Computed values

With HSE06-D3(BJ)//r²SCAN+rVV10, we obtain for the reaction Al(OH)3* → Al vacancy + Al(OH)3(g) at a top Al atom (originally bonded to 6 F) on six-coordinate site of α-AlF3(01-12) (1.92 nm² cell) (remark: not checked against measurements; a state may be metastable) a desorption energy of the etch product of 6.35 eV.